Calculated properties

formula, space group, system, functional, remark, result
tetragonal RhCo2Ni3Al6, P4/mmm, "neutral cobalt vacancy (VCo), supercell of 48 atoms", BEEF-vdW, -, DOS within ~0.4 eV of EF 0.460 states/eV per atom; spin polarisation in the vicinity of the Fermi level 3.87 %; total magnetic moment per cell 3.393 Bohr magnetons; maximum local spin moment 0.543 Bohr magnetons
BaSr2FeO5, -, "(010)-cut slab, about 12 Å thick, orientation given in the ordered crystal's axes, with selenium in place of the outermost oxygen", HSE12, -, magnetic moment 0.56 μB per atom
trigonal Rb2YScS4, P-3m1, -, r2SCAN+D3(BJ)-ATM, -, harmonic average of the effective mass of holes over crystal directions 0.676 m_e
cubic Ba2P, Fd-3m, "(001)-oriented surface, 13.1 Å thick", r2SCAN, -, work function Φ 2.25 eV
LuCuO2, R-3m, "(11-20) surface, 5.1 Å film", PBEsol, -, IP 3.64 eV
Hf2TaNbGe2, Immm, "(001) surface, 22.0 Å film", N12, doubtful: it includes the strain energy of another functional's geometry, surface formation energy 2.10 J/m^2
trigonal In2GaN3, P31m, "neutral indium vacancy (VIn) (site 2 of 2), 36-atom supercell, referenced to the pure elements", LDA, doubtful: it includes the strain energy of another functional's geometry, E_f 6.37 eV
rhombohedral V2CS2, R-3m, -, vdW-DF-cx, -, DOS within ~0.4 eV of EF 0.379 states/eV per atom
tetragonal TiTaRu6, P4/mmm, -, AM05, -, DOS within ~0.4 eV of EF 1.166 states/eV per atom
monoclinic BeZnTe2, Cm, -, HSE06, -, calculated energy gap 2.56 eV
orthorhombic La2Rh4ZnGe3, C222, "silicon at the germanium position (SiGe) (4-fold site), 1 in every 9 substituted", r2SCAN+SOC, doubtful: it includes the strain energy of another functional's geometry, substitutional energy -0.28 eV
tetragonal Ta5VSi2, P-4m2, -, PBEsol, -, atomic volume 15.7 Å³ per atom
monoclinic Mo2SSe2Te, Cm, "isolated sheet, 2-layer", HISS, doubtful, effective mass of electrons 0.53 m_e
cubic barium hexafluorostannate (BaSnF6), Fm-3m, "(001)-oriented surface, 4.5 Å thick", PBEsol, -, IP 8.45 eV
cubic RuCuAl2, Fm-3m, "(110)-oriented surface, 6.3 Å thick", PBEsol, -, DOS within ~0.2 eV of EF 0.438 states/eV per atom
triclinic Ag2ZnSnS3Te, P1, "phosphorus at the tellurium position (PTe), 1 in every 4 substituted", HSE06, "doubtful: a hybrid seldom loses a moment, so this one has probably kept a false state from its start", calculated widest DOS gap near the Fermi level EF 0.708 eV; calculated E_gap (HOMO-LUMO) 0.000 eV; total magnetic moment per cell 0.000 Bohr magnetons; maximum local spin moment 0.006 Bohr magnetons
wurtzite GaN, P63mc, "V substituting for Ga, 1 in 24", PBEsol, -, total magnetic moment per cell 1.926 Bohr magnetons
monoclinic indium disilicate (In2Si2O7), C2/m, "silver at the indium position (AgIn), 1 in every 6 substituted", PBEsol, -, total magnetic moment per cell 2 Bohr magnetons; maximum local spin moment 0.753 Bohr magnetons
Pd7ZnAs2Te2, I4/mmm, "neutral Pd vacancy (10-fold site), 24-atom cell, from the pure elements", PBEsol, -, E_f 1.64 eV
tetragonal VPt3Zn2, P4/mmm, "(110)-oriented surface, 7.8 Å thick", vdW-DF3-opt1, -, DOS within ~0.2 eV of EF 0.775 states/eV per atom
orthorhombic YGeBi, Cmcm, "(001)-oriented surface, 10.4 Å thick", r2SCAN+rVV10+SOC, doubtful: it includes the strain energy of another functional's geometry, surface formation energy 0.80 J/m^2
tin sesquioxide (Sn2O3), -, "bismuth at the tin position (BiSn) (6-fold site) in a sheet, 1 in every 12 substituted", r2SCAN+D3(BJ)-ATM, doubtful, E_vac − E_CBM 5.58 eV
tetragonal Cd2SnGeAs4, I-42m, "neutral copper in an interstitial position (Cu_{i}), 32-atom supercell, referenced to the pure elements", r2SCAN+SOC, doubtful: it includes the strain energy of another functional's geometry, E_f 0.94 eV
hexagonal Sr2CuZn2Sb3, P63/mmc, -, optPBE-vdW, -, calculated E_gap (HOMO-LUMO) 0.000 eV